Calculated properties

[PBEsol] CdB2O4 in Cccm: calculated energy band gap = 3.09 eV
[PBEsol] rhombohedral Li4RaSb2 in #166: average volume per atom = 24.8 Å³/atom
[r²SCAN0] CdZn2S2Se in Imm2: calculated energy band gap = 3.23 eV
[SevenNet-l3i5+D3(BJ) (machine-learned potential)] orthorhombic Sn4O2F2IBr in #35: bulk modulus B0 = 30 GPa
[r2SCAN] orthorhombic Fe9SnSi2 in #71: density of states N(E) averaged over approximately EF ± 0.4 eV = 0.676 states/eV per atom, spin polarization around the Fermi energy = -45.14 %, maximum atom-resolved spin moment = 2.749 μB
[PBEsol] orthorhombic CaRuZn in #74: lowest zone-centre optic mode frequency (negative when imaginary) = 130.3 cm-1, λe-ph = 0.473, average distance an electron travels between collisions at 300 K = 4.838 nm
[SCAN] trigonal Re3MoSe2Te6 in #156 (remark: doubtful: it includes the strain energy of another functional's geometry): E_f = 0.04 eV/atom
[r2SCAN] trigonal Zr4Ga2CN in #164: average volume per atom = 16.6 Å³/atom